{"formula": "Cu", "sg": "Fm-3m", "case": "Al-S pair (Al on Cu's site and S on Cu's site), 108-site supercell, 2.83 Å apart, on lattice sites 2.53 Å apart, sharing 4 host neighbours", "xc": "RPBE on rescaled r2SCAN geometries", "remark": "the same calculation in r2SCAN missed its lab check on indium's pairs in Cu and Ag", "binding energy of the complex (positive if association is favoured) [eV]": -0.039}